Computed values

## zirconium carbide (Fm-3m), vacancy-mediated migration of Ru, on C's site, paired with a vacancy of C
PBEsol on r2SCAN geometries results
remark: not checked against measurements; activation energies built on it missed their lab check
Em (3D): 2.24 eV
energy of the highest solute–vacancy exchange transition state above the lowest-energy solute–vacancy pair: 0.24 eV